Simulation summary

Formula, Space group, System, Theory, Remark, Result
Ba3LaS4, P2/c, at T = 300 K, r²SCAN+rVV10, "metallic, and in good metals electrons carry most of the heat; the lattice part leaves out scattering by electrons, so may be too high", lattice thermal conductivity (a) 8.0 W/(m K); lattice thermal conductivity (b) 7.8 W/(m K); lattice thermal conductivity (c) 8.1 W/(m K)
CeRu4As12, Im-3, at 600 K, r²SCAN, "metallic, and in good metals electrons carry most of the heat; the lattice part leaves out scattering by electrons, so may be too high", lattice thermal conductivity 3.2 W/(m K); isotopically pure lattice thermal conductivity 3.3 W/(m K); lattice thermal conductivity in 100 nm grains 2.5 W/(m K); lattice thermal diffusivity 1.4 mm²/s; isochoric heat capacity 2.23 MJ/(m³ K); heat capacity weighted anharmonic linewidth percent of frequency 1.2